Relaxed structures from a DFT study of O substituting for N at the Σ7 (21-30) twin boundary in WC-type TaN

They can include metastable forms and reference structures, such as a clean host or a free molecule. Learned potentials proposed many of the starting structures, and made any amorphous part.

A periodic cell (N103OTa104), relaxed in r2SCAN with the first 28 atoms held:
208
Lattice="5.7695 7.7693 0 -5.7695 7.7693 0 0 0 26.0802" pbc="T T T"
Ta -1.442 2.831 0.333
Ta 1.442 2.83 0.333
Ta -1.442 10.6 0.333
Ta 1.442 10.6 0.333
N -1.442 4.855 1.131
N 1.442 4.854 1.131
N -1.442 12.624 1.131
N 1.442 12.624 1.131
Ta -4.327 6.792 1.42
Ta -1.442 6.792 1.42
Ta 1.442 6.791 1.42
Ta 4.327 6.792 1.42
Ta -1.442 5.157 24.476
Ta 1.442 5.157 24.476
Ta -1.442 12.926 24.476
Ta 1.442 12.926 24.476
N -4.327 9.416 24.721
N -1.442 9.416 24.721
N 1.442 9.416 24.721
N 4.327 9.416 24.721
Ta 0 0.163 25.132
N 0 3.783 25.09
Ta -2.885 7.933 25.132
Ta 0 7.933 25.132
Ta 2.885 7.933 25.132
N -2.885 11.553 25.09
N 0 11.553 25.09
N 2.885 11.553 25.09
N -1.442 2.608 2.398
N 1.442 2.608 2.398
N -1.442 10.377 2.398
N 1.443 10.378 2.398
Ta -2.885 4.201 2.545
Ta 0 4.201 2.545
Ta 2.885 4.201 2.545
Ta 0 11.97 2.545
N -4.327 7.65 3.29
N -1.442 7.65 3.29
N 1.442 7.649 3.29
N 4.327 7.65 3.29
Ta 0 1.467 3.483
Ta -2.885 9.237 3.482
Ta 0 9.237 3.482
Ta 2.885 9.236 3.483
N -1.442 4.827 4.151
N 1.443 4.826 4.152
N -1.442 12.595 4.152
N 1.442 12.595 4.152
Ta -2.885 6.488 4.427
Ta 0 6.488 4.427
Ta 2.885 6.488 4.428
Ta 0 14.257 4.428
N -1.442 2.029 5.103
N 1.443 2.029 5.104
N -1.442 9.798 5.105
N 1.442 9.798 5.104
Ta 0 3.707 5.432
Ta -2.884 11.476 5.432
Ta 0 11.476 5.432
Ta 2.884 11.477 5.432
N -1.442 7.03 6.05
N -4.328 7.03 6.05
N 1.443 7.03 6.05
N 4.327 7.031 6.052
Ta 0 0.93 6.379
Ta -2.885 8.699 6.378
Ta 0 8.699 6.378
Ta 2.885 8.699 6.379
N -1.442 4.262 7.025
N 1.443 4.259 7.025
N -1.442 12.027 7.027
N 1.442 12.028 7.025
Ta -2.886 5.93 7.336
Ta 0.001 5.93 7.336
Ta 2.885 5.93 7.338
Ta -0.001 13.699 7.338
N -4.323 9.259 7.985
N -1.442 9.263 7.997
N 1.439 9.259 7.985
N 4.327 9.267 7.986
Ta 0 3.16 8.338
Ta -2.884 10.927 8.341
Ta 0 10.927 8.341
Ta 2.885 10.93 8.338
N -4.327 6.476 8.926
N -1.442 6.488 8.931
N 1.442 6.476 8.926
N 4.327 6.475 8.929
Ta -2.904 8.141 9.239
Ta 0.019 8.141 9.239
Ta -0.002 0.382 9.262
Ta 2.887 8.152 9.262
N -1.442 3.819 9.761
N 1.443 3.817 9.763
N -1.442 11.579 9.772
N 1.442 11.586 9.763
Ta -2.886 5.354 10.273
Ta 0.001 5.354 10.273
Ta 2.887 5.351 10.27
Ta -0.002 13.12 10.27
N -4.324 8.488 10.778
O -1.442 8.497 10.752
N 1.439 8.488 10.779
N 4.327 8.493 10.776
Ta -1.442 2.614 11.436
Ta 1.443 2.607 11.434
Ta 1.442 10.377 11.434
Ta -1.442 10.4 11.473
N -4.329 6.126 11.682
N -1.442 6.15 11.679
N 1.445 6.125 11.682
N 4.327 6.126 11.68
N -2.885 3.995 12.046
N 0 3.995 12.046
N 2.893 3.99 12.048
N -0.008 11.759 12.048
Ta -2.902 7.608 12.109
Ta 0.017 7.607 12.109
Ta 2.886 7.611 12.095
Ta -0.002 15.379 12.096
Ta -1.442 4.946 13.369
Ta 1.442 4.941 13.374
Ta -1.442 12.723 13.381
Ta 1.443 12.711 13.374
N -1.442 2.92 14.167
N 1.443 2.917 14.167
N -1.442 10.695 14.164
N 1.442 10.686 14.167
Ta -4.328 8.747 14.462
Ta 1.443 8.747 14.462
Ta -1.442 8.758 14.458
Ta 4.327 8.752 14.463
N -1.442 5.165 15.435
N 1.442 5.164 15.438
N -1.442 12.934 15.442
N 1.443 12.933 15.438
Ta 0 3.571 15.582
Ta -2.885 11.341 15.584
Ta 0.001 11.341 15.584
Ta 2.885 11.34 15.583
N -4.326 7.89 16.33
N -1.442 7.891 16.326
N 1.441 7.89 16.33
N 4.327 7.891 16.331
Ta -2.884 6.303 16.524
Ta 0 6.303 16.524
Ta 2.885 6.304 16.525
Ta 0 14.073 16.525
N -1.442 2.945 17.189
N 1.442 2.944 17.189
N -1.442 10.714 17.189
N 1.442 10.713 17.189
Ta 0 1.283 17.468
Ta -2.884 9.052 17.467
Ta 0 9.052 17.467
Ta 2.885 9.052 17.468
N -1.442 5.741 18.142
N 1.442 5.741 18.142
N -1.442 13.511 18.143
N 1.443 13.511 18.142
Ta -2.885 4.062 18.47
Ta 0 4.062 18.47
Ta 2.885 4.062 18.471
Ta 0 11.832 18.471
N -4.327 8.509 19.09
N -1.442 8.509 19.09
N 1.442 8.509 19.09
N 4.327 8.509 19.09
Ta -2.885 6.841 19.419
Ta 0 6.841 19.419
Ta 2.885 6.841 19.419
Ta 0 14.61 19.419
N -1.442 3.51 20.062
N 1.442 3.51 20.062
N -1.442 11.279 20.062
N 1.442 11.28 20.062
Ta 0 1.84 20.378
Ta -2.885 9.609 20.378
Ta 0 9.609 20.378
Ta 2.885 9.609 20.378
N -4.327 6.274 21.024
N -1.442 6.274 21.024
N 1.442 6.274 21.024
N 4.327 6.274 21.024
Ta -2.885 4.612 21.374
Ta 0 4.612 21.374
Ta 2.885 4.612 21.374
Ta 0 12.382 21.374
N -4.327 9.064 21.969
N -1.442 9.065 21.969
N 1.442 9.065 21.969
N 4.327 9.065 21.969
Ta -2.885 7.388 22.3
Ta 0 7.388 22.3
Ta 2.885 7.388 22.3
Ta 0 15.158 22.3
N -1.443 3.956 22.8
N 1.442 3.956 22.8
N -1.443 11.725 22.8
N 1.442 11.725 22.8
Ta 0 2.423 23.309
Ta -2.885 10.192 23.309
Ta 0 10.192 23.309
Ta 2.885 10.192 23.309
N -4.327 7.047 23.817
N -1.442 7.047 23.817
N 1.442 7.047 23.817
N 4.327 7.047 23.816

A periodic cell (N103OTa104), relaxed in r2SCAN with the first 28 atoms held:
208
Lattice="5.7695 7.7693 0 -5.7695 7.7693 0 0 0 26.0802" pbc="T T T"
Ta -1.442 2.831 0.333
Ta 1.442 2.83 0.333
Ta -1.442 10.6 0.333
Ta 1.442 10.6 0.333
N -1.442 4.855 1.131
N 1.442 4.854 1.131
N -1.442 12.624 1.131
N 1.442 12.624 1.131
Ta -4.327 6.792 1.42
Ta -1.442 6.792 1.42
Ta 1.442 6.791 1.42
Ta 4.327 6.792 1.42
Ta -1.442 5.157 24.476
Ta 1.442 5.157 24.476
Ta -1.442 12.926 24.476
Ta 1.442 12.926 24.476
N -4.327 9.416 24.721
N -1.442 9.416 24.721
N 1.442 9.416 24.721
N 4.327 9.416 24.721
Ta 0 0.163 25.132
N 0 3.783 25.09
Ta -2.885 7.933 25.132
Ta 0 7.933 25.132
Ta 2.885 7.933 25.132
N -2.885 11.553 25.09
N 0 11.553 25.09
N 2.885 11.553 25.09
N -1.442 2.608 2.397
N 1.442 2.608 2.397
N -1.442 10.377 2.397
N 1.443 10.377 2.397
Ta -2.885 4.201 2.545
Ta 0 4.201 2.545
Ta 2.885 4.201 2.545
Ta 0 11.97 2.545
N -4.327 7.649 3.289
N -1.442 7.649 3.289
N 1.442 7.649 3.289
N 4.327 7.649 3.289
Ta 0 1.466 3.482
Ta -2.885 9.236 3.482
Ta 0 9.236 3.482
Ta 2.885 9.236 3.482
N -1.442 4.826 4.15
N 1.442 4.825 4.15
N -1.442 12.595 4.149
N 1.442 12.595 4.15
Ta -2.885 6.487 4.427
Ta 0 6.487 4.427
Ta 2.885 6.487 4.427
Ta 0 14.257 4.427
N -1.442 2.027 5.102
N 1.442 2.027 5.102
N -1.442 9.796 5.101
N 1.443 9.796 5.102
Ta 0 3.706 5.43
Ta -2.885 11.475 5.429
Ta 0 11.475 5.429
Ta 2.885 11.475 5.43
N -4.327 7.028 6.05
N -1.442 7.028 6.05
N 1.442 7.028 6.05
N 4.327 7.029 6.05
Ta 0 0.927 6.379
Ta -2.885 8.696 6.378
Ta 0 8.696 6.378
Ta 2.885 8.696 6.379
N -1.442 4.257 7.022
N 1.442 4.257 7.021
N -1.442 12.026 7.02
N 1.443 12.026 7.021
Ta -2.885 5.927 7.337
Ta 0 5.927 7.337
Ta 2.885 5.927 7.336
Ta 0 13.697 7.336
N -4.327 9.261 7.985
N -1.442 9.26 7.983
N 1.443 9.261 7.985
N 4.327 9.261 7.985
Ta 0 3.154 8.334
Ta -2.885 10.922 8.331
Ta 0 10.922 8.331
Ta 2.885 10.923 8.333
N -4.328 6.47 8.928
N -1.442 6.47 8.928
N 1.443 6.47 8.928
N 4.327 6.471 8.927
Ta 0 0.377 9.262
Ta -2.885 8.145 9.26
Ta 0 8.145 9.26
Ta 2.885 8.146 9.262
N -1.442 3.809 9.76
N 1.442 3.811 9.756
N -1.442 11.583 9.752
N 1.443 11.58 9.756
Ta -2.884 5.343 10.269
Ta -0.001 5.343 10.269
Ta 2.883 5.345 10.262
Ta 0.002 13.114 10.262
N -4.328 8.48 10.779
N -1.442 8.476 10.777
N 1.443 8.48 10.779
N 4.327 8.479 10.782
Ta -1.442 2.603 11.431
Ta 1.443 2.603 11.422
Ta -1.442 10.368 11.409
Ta 1.442 10.373 11.422
N -4.327 6.113 11.68
N -1.442 6.115 11.682
N 1.443 6.113 11.68
N 4.327 6.106 11.671
N 2.889 3.975 12.048
N -0.004 11.745 12.048
N -2.887 3.976 12.05
N 0.003 3.976 12.05
Ta -2.886 7.6 12.097
Ta 0.001 7.6 12.097
Ta 2.886 7.596 12.1
Ta -0.001 15.365 12.1
Ta -1.442 12.687 13.338
Ta -1.442 4.931 13.371
Ta 1.444 4.934 13.37
Ta 1.44 12.703 13.37
N -1.442 2.911 14.177
N 1.442 2.907 14.186
N -1.442 10.695 14.205
N 1.444 10.677 14.186
Ta -4.328 8.739 14.466
Ta -1.442 8.747 14.465
Ta 1.443 8.739 14.466
Ta 4.327 8.743 14.462
N -1.443 5.163 15.438
N 1.448 5.165 15.44
O -1.443 12.942 15.442
N 1.437 12.935 15.44
Ta -0.002 3.57 15.588
Ta -2.903 11.325 15.585
Ta 0.018 11.325 15.585
Ta 2.887 11.339 15.588
N -4.328 7.885 16.343
N -1.442 7.889 16.331
N 1.443 7.885 16.343
N 4.327 7.874 16.328
Ta -2.881 6.301 16.526
Ta -0.003 6.3 16.526
Ta 2.862 6.316 16.547
Ta 0.022 14.085 16.547
N -1.442 2.942 17.193
N 1.44 2.942 17.193
N -1.442 10.721 17.183
N 1.444 10.711 17.193
Ta -0.002 1.283 17.474
Ta -2.886 9.053 17.471
Ta 0.001 9.053 17.471
Ta 2.886 9.052 17.474
N -1.442 5.74 18.145
N 1.443 5.742 18.147
N -1.442 13.509 18.135
N 1.441 13.511 18.147
Ta -2.883 4.061 18.474
Ta -0.001 4.061 18.474
Ta 2.884 4.062 18.471
Ta 0.001 11.831 18.471
N -4.326 8.509 19.094
N -1.442 8.509 19.09
N 1.442 8.509 19.094
N 4.327 8.508 19.093
Ta -2.884 6.841 19.422
Ta -0.001 6.841 19.422
Ta 2.885 6.84 19.423
Ta 0 14.61 19.423
N -1.442 3.51 20.064
N 1.443 3.51 20.063
N -1.442 11.28 20.061
N 1.442 11.28 20.063
Ta 0 1.84 20.381
Ta -2.885 9.61 20.379
Ta 0 9.61 20.379
Ta 2.885 9.609 20.381
N -4.327 6.274 21.025
N -1.442 6.274 21.025
N 1.442 6.274 21.025
N 4.327 6.274 21.024
Ta -2.885 4.613 21.376
Ta 0 4.613 21.376
Ta 2.885 4.613 21.375
Ta 0 12.382 21.375
N -4.327 9.065 21.97
N -1.442 9.065 21.969
N 1.442 9.065 21.969
N 4.327 9.065 21.97
Ta -2.885 7.389 22.301
Ta 0 7.389 22.301
Ta 2.885 7.389 22.302
Ta 0 15.158 22.301
N -1.443 3.956 22.801
N 1.442 3.956 22.801
N -1.442 11.725 22.8
N 1.442 11.725 22.8
Ta 0 2.422 23.311
Ta -2.885 10.192 23.31
Ta 0 10.192 23.31
Ta 2.885 10.192 23.311
N -4.327 7.047 23.817
N -1.442 7.047 23.817
N 1.442 7.048 23.817
N 4.327 7.047 23.817

A periodic cell (N103OTa104), relaxed in r2SCAN with the first 28 atoms held:
208
Lattice="5.7695 7.7693 0 -5.7695 7.7693 0 0 0 26.0802" pbc="T T T"
Ta -1.442 2.831 0.333
Ta 1.442 2.83 0.333
Ta -1.442 10.6 0.333
Ta 1.442 10.6 0.333
N -1.442 4.855 1.131
N 1.442 4.854 1.131
N -1.442 12.624 1.131
N 1.442 12.624 1.131
Ta -4.327 6.792 1.42
Ta -1.442 6.792 1.42
Ta 1.442 6.791 1.42
Ta 4.327 6.792 1.42
Ta -1.442 5.157 24.476
Ta 1.442 5.157 24.476
Ta -1.442 12.926 24.476
Ta 1.442 12.926 24.476
N -4.327 9.416 24.721
N -1.442 9.416 24.721
N 1.442 9.416 24.721
N 4.327 9.416 24.721
Ta 0 0.163 25.132
N 0 3.783 25.09
Ta -2.885 7.933 25.132
Ta 0 7.933 25.132
Ta 2.885 7.933 25.132
N -2.885 11.553 25.09
N 0 11.553 25.09
N 2.885 11.553 25.09
N -1.442 2.603 2.398
N 1.442 2.604 2.398
N -1.442 10.374 2.397
N 1.443 10.373 2.398
Ta -2.885 4.197 2.546
Ta 0 4.197 2.546
Ta 2.885 4.198 2.546
Ta 0 11.967 2.546
N -4.328 7.643 3.292
N -1.442 7.643 3.291
N 1.443 7.643 3.292
N 4.327 7.643 3.294
Ta 0 1.46 3.486
Ta -2.885 9.23 3.482
Ta 0 9.23 3.482
Ta 2.885 9.23 3.486
N -1.442 4.817 4.152
N 1.443 4.818 4.152
N -1.442 12.589 4.152
N 1.442 12.587 4.152
Ta -2.885 6.479 4.428
Ta 0 6.479 4.428
Ta 2.885 6.48 4.432
Ta 0 14.249 4.432
N -1.443 2.016 5.109
N 1.441 2.018 5.105
N -1.442 9.788 5.102
N 1.444 9.787 5.105
Ta 0 3.694 5.432
Ta -2.885 11.467 5.431
Ta 0 11.467 5.431
Ta 2.885 11.464 5.432
N -1.443 7.017 6.048
N -4.329 7.018 6.052
N 1.444 7.018 6.052
N 4.327 7.019 6.061
Ta -0.001 0.913 6.39
Ta -2.886 8.686 6.376
Ta 0.001 8.686 6.376
Ta 2.885 8.682 6.39
N -1.443 4.24 7.024
N 1.443 4.244 7.022
N -1.443 12.017 7.023
N 1.441 12.013 7.022
Ta -2.885 5.914 7.335
Ta -0.001 5.914 7.335
Ta 2.885 5.916 7.344
Ta -0.002 13.685 7.344
N -4.334 9.244 7.99
N 1.449 9.244 7.99
N 4.327 9.24 8.008
N -1.443 9.25 7.977
Ta -0.001 3.133 8.334
Ta -2.885 10.909 8.331
Ta 0 10.909 8.331
Ta 2.885 10.903 8.334
N -4.324 6.46 8.921
N -1.443 6.455 8.921
N 1.439 6.459 8.921
N 4.327 6.443 8.971
Ta -0.001 0.348 9.298
Ta -2.884 8.136 9.251
Ta -0.002 8.136 9.251
Ta 2.885 8.117 9.298
N -1.443 3.779 9.754
N 1.435 3.789 9.757
N -1.443 11.558 9.752
N 1.449 11.558 9.757
Ta -2.878 5.331 10.26
Ta -0.008 5.331 10.26
Ta 2.869 5.311 10.265
Ta 0.015 13.08 10.266
N -4.304 8.478 10.773
N -1.443 8.485 10.758
N 1.419 8.478 10.773
N 4.327 8.407 10.886
Ta -1.443 2.59 11.432
Ta 1.462 2.6 11.43
Ta -1.443 10.369 11.424
Ta 1.422 10.369 11.43
N -4.277 6.1 11.644
N 1.392 6.1 11.644
N -1.443 6.103 11.665
N -2.878 3.958 12.037
N -0.008 3.958 12.037
N 2.903 4.013 12.04
N -0.019 11.782 12.04
Ta 2.793 7.516 12.119
Ta -2.864 7.603 12.088
Ta -0.022 7.603 12.088
Ta 0.091 15.286 12.118
Ta -1.443 12.78 13.281
Ta -1.443 4.93 13.368
Ta 1.425 4.935 13.351
O 4.327 7.14 13.405
Ta 1.458 12.704 13.351
N -1.443 2.935 14.171
N 1.45 2.929 14.163
N -1.443 10.713 14.159
N 1.435 10.698 14.163
Ta -4.303 8.756 14.449
Ta -1.443 8.774 14.448
Ta 1.418 8.756 14.449
Ta 4.327 8.778 14.545
N -1.443 5.176 15.431
N 1.444 5.179 15.421
N 1.439 12.948 15.42
N -1.443 12.982 15.39
Ta 0.004 3.58 15.584
Ta 2.88 11.35 15.583
Ta -2.88 11.368 15.565
Ta -0.005 11.368 15.565
N -4.323 7.907 16.329
N -1.443 7.909 16.32
N 1.438 7.907 16.329
N 4.327 7.917 16.373
Ta -2.885 6.319 16.515
Ta 0 6.319 16.515
Ta 2.876 6.324 16.528
Ta 0.008 14.094 16.528
N -1.443 2.963 17.194
N 1.448 2.963 17.182
N -1.443 10.737 17.174
N 1.436 10.732 17.182
Ta 0.004 1.302 17.475
Ta -2.883 9.069 17.46
Ta -0.002 9.069 17.46
Ta 2.88 9.071 17.476
N -1.443 5.755 18.137
N 1.44 5.754 18.139
N -1.443 13.522 18.141
N 1.445 13.523 18.139
Ta -2.885 4.076 18.47
Ta 0 4.076 18.47
Ta 2.885 4.076 18.465
Ta -0.001 11.845 18.465
N -4.324 8.522 19.089
N -1.442 8.522 19.085
N 1.439 8.522 19.089
N 4.327 8.522 19.095
Ta -2.884 6.853 19.415
Ta -0.001 6.853 19.415
Ta 2.884 6.851 19.418
Ta 0 14.62 19.418
N -1.442 3.522 20.061
N 1.443 3.521 20.059
N -1.442 11.29 20.058
N 1.442 11.29 20.059
Ta 0.001 1.85 20.379
Ta -2.884 9.619 20.375
Ta -0.001 9.619 20.375
Ta 2.884 9.619 20.379
N -4.327 6.282 21.022
N -1.442 6.283 21.022
N 1.442 6.282 21.022
N 4.327 6.281 21.024
Ta -2.885 4.621 21.373
Ta 0 4.621 21.373
Ta 2.885 4.62 21.373
Ta 0 12.389 21.373
N -4.326 9.071 21.968
N -1.442 9.071 21.967
N 1.441 9.071 21.968
N 4.327 9.071 21.969
Ta -2.885 7.394 22.298
Ta 0 7.394 22.298
Ta 2.885 7.394 22.299
Ta 0 15.163 22.299
N -1.443 3.961 22.799
N 1.442 3.961 22.799
N -1.443 11.729 22.799
N 1.442 11.73 22.799
Ta 0 2.426 23.309
Ta -2.885 10.195 23.309
Ta 0 10.195 23.308
Ta 2.885 10.195 23.309
N -4.327 7.048 23.815
N -1.442 7.048 23.815
N 1.442 7.048 23.815
N 4.327 7.048 23.816

A slab (N103OTa104, net moment 4.2 μB), relaxed in r2SCAN with the first 28 atoms held:
208
Lattice="5.7695 7.7693 0 -5.7695 7.7693 0 0 0 38.08" pbc="T T F"
Ta -1.44 5.169 16.648
Ta 1.444 5.169 16.648
Ta -1.441 12.938 16.648
Ta 1.444 12.938 16.648
N -4.325 9.43 16.895
N -1.441 9.43 16.895
N 1.444 9.43 16.895
N 4.329 9.43 16.895
Ta 0.002 0.177 17.309
N 0.002 3.797 17.265
Ta -2.883 7.946 17.309
Ta 0.002 7.946 17.309
Ta 2.886 7.946 17.309
N -2.883 11.566 17.265
N 0.002 11.566 17.265
N 2.886 11.566 17.265
Ta -1.44 2.842 18.586
Ta 1.444 2.842 18.586
Ta -1.441 10.611 18.586
Ta 1.444 10.611 18.586
N -1.44 4.866 19.39
N 1.444 4.866 19.39
N -1.441 12.635 19.39
N 1.444 12.635 19.39
Ta -4.325 6.804 19.675
Ta -1.44 6.804 19.675
Ta 1.444 6.804 19.675
Ta 4.328 6.804 19.675
N -1.441 2.677 6.492
N 1.479 2.684 6.486
O -1.44 10.536 6.476
N 1.409 10.463 6.486
Ta -4.29 8.597 6.693
Ta -1.438 8.641 6.749
Ta 1.407 8.604 6.7
Ta 4.324 8.595 6.684
N -1.441 5.177 7.613
N 1.449 5.176 7.621
N -1.441 12.949 7.606
N 1.439 12.947 7.622
Ta 0.003 3.583 7.681
Ta -2.903 11.38 7.714
Ta 0.022 11.381 7.715
Ta 2.885 11.353 7.681
N -4.324 7.898 8.55
N 4.328 7.905 8.541
N -1.441 7.88 8.56
N 1.443 7.897 8.555
Ta -2.88 6.257 8.699
Ta -0.001 6.258 8.699
Ta 2.885 6.265 8.7
Ta 0.002 14.034 8.701
N -1.441 2.965 9.331
N 1.45 2.969 9.333
N -1.441 10.736 9.325
N 1.438 10.739 9.334
Ta 0.002 1.298 9.642
Ta -2.882 9.063 9.645
Ta 0.001 9.063 9.646
Ta 2.885 9.067 9.643
N -1.441 5.736 10.338
N 1.444 5.739 10.339
N -1.441 13.512 10.336
N 1.443 13.509 10.339
Ta -2.883 4.071 10.633
Ta 0.002 4.071 10.633
Ta 2.887 4.074 10.636
Ta 0.001 11.844 10.637
N -4.326 8.522 11.267
N -1.441 8.521 11.267
N 1.444 8.522 11.268
N 4.329 8.523 11.266
Ta -2.883 6.85 11.598
Ta 0.002 6.85 11.599
Ta 2.886 6.853 11.598
Ta 0.001 14.622 11.598
N -1.441 3.52 12.233
N 1.444 3.521 12.234
N -1.441 11.29 12.234
N 1.444 11.29 12.234
Ta 0.002 1.852 12.55
Ta -2.883 9.621 12.55
Ta 0.002 9.621 12.551
Ta 2.886 9.621 12.55
N -4.325 6.284 13.202
N -1.441 6.284 13.202
N 1.444 6.284 13.202
N 4.329 6.285 13.202
Ta -2.883 4.62 13.546
Ta 0.002 4.62 13.546
Ta 2.886 4.621 13.547
Ta 0.002 12.39 13.547
N -4.325 9.076 14.143
N -1.441 9.075 14.143
N 1.444 9.076 14.144
N 4.329 9.076 14.144
Ta -2.883 7.399 14.476
Ta 0.002 7.399 14.476
Ta 2.886 7.4 14.475
Ta 0.002 15.169 14.475
N -1.441 3.966 14.973
N 1.444 3.966 14.973
N -1.441 11.735 14.973
N 1.444 11.735 14.973
Ta 0.002 2.434 15.482
Ta -2.883 10.204 15.482
Ta 0.002 10.204 15.482
Ta 2.886 10.204 15.482
N -4.325 7.061 15.993
N -1.441 7.06 15.993
N 1.444 7.061 15.993
N 4.329 7.061 15.993
N -1.44 2.619 20.654
N 1.444 2.619 20.654
N -1.44 10.388 20.654
N 1.444 10.388 20.654
Ta -2.883 4.212 20.801
Ta 0.002 4.212 20.801
Ta 2.886 4.212 20.801
Ta 0.002 11.981 20.801
N -4.325 7.662 21.545
N -1.441 7.662 21.545
N 1.444 7.662 21.545
N 4.329 7.662 21.545
Ta 0.002 1.48 21.739
Ta -2.883 9.249 21.739
Ta 0.002 9.249 21.74
Ta 2.887 9.249 21.74
N -1.441 4.839 22.407
N 1.444 4.839 22.407
N -1.441 12.608 22.407
N 1.444 12.608 22.407
Ta -2.883 6.501 22.681
Ta 0.002 6.501 22.681
Ta 2.887 6.501 22.681
Ta 0.002 14.27 22.681
N -1.441 2.041 23.363
N 1.444 2.041 23.363
N -1.441 9.81 23.363
N 1.444 9.81 23.363
Ta 0.002 3.718 23.688
Ta -2.883 11.488 23.688
Ta 0.002 11.488 23.688
Ta 2.887 11.488 23.688
N -4.325 7.046 24.305
N -1.441 7.046 24.305
N 1.444 7.046 24.305
N 4.329 7.047 24.305
Ta 0.002 0.947 24.641
Ta -2.883 8.716 24.641
Ta 0.002 8.716 24.641
Ta 2.886 8.716 24.641
N -1.441 4.266 25.283
N 1.444 4.266 25.283
N -1.441 12.036 25.283
N 1.444 12.036 25.283
Ta -2.883 5.942 25.579
Ta 0.002 5.942 25.579
Ta 2.886 5.942 25.579
Ta 0.002 13.711 25.579
N -4.325 9.288 26.254
N -1.44 9.289 26.254
N 1.444 9.289 26.254
N 4.329 9.289 26.254
Ta 0.002 3.171 26.598
Ta -2.883 10.94 26.598
Ta 0.002 10.94 26.598
Ta 2.887 10.94 26.599
N -4.325 6.495 27.16
N -1.441 6.495 27.16
N 1.444 6.495 27.16
N 4.329 6.495 27.16
Ta 0.002 0.402 27.537
Ta -2.883 8.171 27.537
Ta 0.002 8.171 27.537
Ta 2.886 8.171 27.537
N -1.441 3.824 28.082
N 1.444 3.824 28.082
N -1.441 11.593 28.082
N 1.444 11.593 28.082
Ta -2.883 5.397 28.441
Ta 0.002 5.397 28.441
Ta 2.887 5.397 28.441
Ta 0.002 13.166 28.441
N -4.325 8.51 29.053
N -1.441 8.511 29.053
N 1.444 8.511 29.053
N 4.329 8.511 29.053
Ta -1.44 2.62 29.77
Ta 1.444 2.62 29.77
N -4.325 6.072 29.837
N -1.44 6.072 29.837
N 1.444 6.072 29.837
N 4.329 6.072 29.837
Ta -1.44 10.389 29.77
Ta 1.444 10.389 29.77
Ta -2.883 7.56 30.338
Ta 0.002 7.56 30.338
Ta 2.886 7.56 30.338
Ta 0.002 15.329 30.338
N 0.002 3.842 30.745
N -2.883 11.611 30.745
N 0.002 11.611 30.745
N 2.887 11.611 30.745
Ta -1.441 5.165 31.577
Ta 1.444 5.165 31.577
Ta -1.441 12.934 31.577
Ta 1.444 12.934 31.577
